{"formula": "sphalerite-type ZnO with Mg occupying 25% of the cation sublattice", "case": "zero stress, one Zn36Mg12O48 special quasirandom structure (SQS)", "xc": "PBEsol", "remark": "not checked against measurements", "total energy relative to the wurtzite structure [meV per formula unit]": 20.2}
{"formula": "rock salt AlN with Lu on 50% of the cation sites", "case": "stress-free, one quasi-random Al24Lu24N48 cell", "xc": "r²SCAN+rVV10", "remark": "this method missed its lab check", "total energy relative to the wurtzite structure [meV per formula unit]": 149.2}